barium calcium zirconium oxide (Ba4CaZr5O15) (No. 65), -2% uniaxial strain along [001]
functional: GGA-PBE
longest center-to-vertex distance in the Ba coordination polyhedron: 3.113 angstrom
avg. transverse strain ε_T: 0.429 %

BaSrCoNiO5 (No. 47), at 4 GPa
functional: GGA-PBE
longest center-to-vertex distance in the Ba coordination polyhedron: 2.768 angstrom
ΔV/V: -3.152 %